Simulation summary

Within binary-encounter-Bethe (BEB) theory on G0W0 levels//ωB97X-D3(BJ), gaseous WF(OH) (name: fluoro(hydroxo)tungsten) (remark: not checked against measurements; a ground state's spin is unsure) is found to have an electron-impact ionization rate coefficient (Maxwellian electrons, kT = 2 eV) of 8.5e-16 m³/s, an electron-impact ionization rate coefficient (Maxwellian electrons, kT = 3 eV) of 4.4e-15 m³/s, an electron-impact ionization rate coefficient (Maxwellian electrons, kT = 5 eV) of 2e-14 m³/s and an electron-impact ionization rate coefficient (Maxwellian electrons, kT = 10 eV) of 7.8e-14 m³/s.
The mean spectrum of 64 random O atoms in amorphous In-Ga-Zn oxide (In:Ga:Zn = 1:4:1) (defect-free, 1 eV broadening, energy scale calibrated to ZnO's measured peak) was studied in LAK with a full core hole on r2SCAN geometries (remark: such values missed their lab check; a learned potential made the glass), where its onset of the O K-edge absorption (where the cross-section reaches 0.25 Mb) equals 532.36 eV, its centroid of the O K-edge absorption (over 528 to 548 eV) equals 538.69 eV and its peak energy of the O K-edge absorption (the only peak) equals 534.9 eV.
Within LAK on r2SCAN+rVV10 geometries, 2H-MoS2 (P63/mmc) with Br on 1% of the S sites (3.7×10²⁰ cm⁻³) (bulk layered crystal, periodic array of neutral dopants, at the undoped r2SCAN+rVV10 lattice, site symmetry m, no spin-orbit coupling) (remark: not checked against measurements; another form is close in energy, and other methods may prefer it; one dopant per cell can't show mixed charge states) is found to have a number of free carriers per dopant in the host's bands of 0.00.
Within rev-vdW-DF2, the reaction H2O* → OH* + H* on Ir(111) precovered with 7.8 Cl per nm² (1.03 nm² cell) (remark: not checked against measurements; the layer rearranges into a higher form than its reference, and a lower one may exist; the search may have missed a lower arrangement of the layer) is found to have a reaction energy (each species adsorbed separately) of 1.16 eV.
The etch step (*C)3Si• + SF4(g) → (*C)3SiF + SF3(g) (the dangling bond taking F from SF4) on 4H-SiC(0001):H (1 H per top Si) (0.98 nm² supercell) was studied in r2SCAN+rVV10 (remark: on the hexagonally stacked one of this polytype's two terraces), where its Si-F distance at the transition state (a bond that the reaction forms) equals 2.33 Å, its F-S distance at the transition state (a bond that the reaction breaks) equals 1.84 Å and its lower bound on the transition state's imaginary frequency equals 383 cm-1.
Mg and Ge co-doped wurtzite GaN (8.33% and 8.33% of cation sites, respectively) (0 GPa, Ga40Mg4Ge4N48 quasirandom supercell, single configuration) was studied in r2SCAN+rVV10, where its mean bond length of Mg equals 2.035 Å.
Within r2SCAN meta-GGA, substitutional zinc on an ruthenium site in a-Ru46W28N26 (averaged over the different sites) (remark: not checked against measurements; a learned potential made the glass; only 2 sites gave a value) is found to have a substitution energy (against bulk Zn and bulk Ru) of 0.05 eV.
Within RPBE on r2SCAN geometries, the recoil ejection of Al from the surface of AlN(10-10):F,H (F on each top Al, H on each top N) (T = 0 K, cell area A = 0.93 nm², outward recoil ⊥ surface, Al bound to 4 substrate N atoms, height −2.45 Å relative to the topmost atom) (remark: not checked against measurements) is found to have a frozen-atom removal energy (to take neutral Al far away with every atom frozen) of 12.68 eV.
SiH2I2/Si(100)-(2×1) with NH2 and H on opposite ends of each dimer and every NH2 on the same side of the row (coverage 0.85 per nm², reacted: split into SiH2I (on N) and I (unbound), 1 I-Si bond opened) was studied in RPBE-D3//r2SCAN+rVV10 (remark: not checked against measurements; other products may be lower), where its reactive adsorption energy from the gas (negative if exothermic) equals -0.58 eV.
gaseous CrCp (name: (cyclopentadienyl)chromium) was studied in B2GP-PLYP-D3(BJ)//ωB97X-D3(BJ) (remark: this method's mean absolute error is over its lab check's limit), where its adiabatic electron affinity equals 0.87 eV.
An O atom (bonded to 1 In and 2 Ga at 1.82 to 2.38 Å) in amorphous In-Ga-Zn oxide (In:Ga:Zn = 2:3:1) (defect-free, quenched sample 4) was studied in r2SCAN with semicore states (remark: such values missed their lab check; a learned potential made the glass), where its quadrupole coupling C_Q of ¹⁷O equals 5.43 MHz.
Ta(CH3)3Cl2* → Ta(CH3)2Cl2* + CH3* on I-precovered, Si-terminated TaSi2(10-12) (6.5 I/nm²) (1.53 nm² surface supercell) was studied in harmonic transition-state theory on optB88-vdW//rev-vdW-DF2 (remark: the same calculation in rev-vdW-DF2 missed its lab check on clean surfaces' barriers; the surface itself rearranges; the layer rearranges into a higher form than its reference, and a lower one may exist; the search may have missed a lower arrangement of the layer; only an estimate, as no saddle converged; may be too fast, as any rise to the separated fragments isn't counted), where its log10 of the reaction probability per collision from the gas (300 °C, if the layer doesn't block it) equals -18.3.
B₁/h-BN monolayer (single adatom) was studied in r2SCAN+rVV10, where its distance to the nearest B atom (at the easiest hop's saddle) equals 1.93 Å, its height above the clean surface's outermost atom (at the easiest hop's saddle) equals 2.03 Å, its Bader charge (at the easiest hop's saddle) equals 0.00 e and its magnitude of its Hirshfeld spin moment (at the easiest hop's saddle) equals 0.59 μB.
A Zn atom (bonded to 4 O; 3.54 Å from the defect) at interstitial H (charge -1; as H on metal; nearest metals Zn at 1.6 Å, Zn at 1.6 Å, Ga at 3.0 Å, Zn at 3.5 Å and Zn at 3.6 Å) in amorphous Ga-Zn oxide (Ga:Zn = 1:2) was studied in r2SCAN meta-GGA (remark: such values missed their lab check; a learned potential made the glass; usually not the lowest form at this charge; includes a lasting rearrangement of the glass; the sign means little, as η is near 1), where its quadrupole coupling C_Q of ⁶⁷Zn equals -16.6 MHz and its field-gradient asymmetry η equals 0.92.
Within PBEsol on r2SCAN+rVV10 geometries, a free-standing (110) film of 4 cation layers cut from α-PbO2-type (Pbcn) GeO2 (indexed on a 4.3 × 5.3 × 4.8 Å cell, with 2 H2O taken up on each face per 33 Å² cell) (remark: the same calculation in r2SCAN+rVV10 missed its lab check) is found to have a surface energy (mean of both faces, relative to the crystal and free H2O at 0 K) of -0.55 J/m2 and an energy change from the bare film (per H2O taken up, negative if favorable) of -1.880 eV.
Within LAK on r2SCAN geometries, an O atom (bonded to 4 In; 3.84 Å from the defect) at an O vacancy holding one H (charge +1; as H on metal; the missing O was bonded to 2 In and 2 Zn; nearest metals Zn at 1.9 Å, In at 2.0 Å, Zn at 2.3 Å, In at 2.4 Å and Ga at 3.4 Å) in InGaZnO4 quenched into the amorphous state at 3 K ps⁻¹ (remark: such values missed their lab check; a learned potential made the glass) is found to have a quadrupole coupling C_Q of ¹⁷O of 1.16 MHz.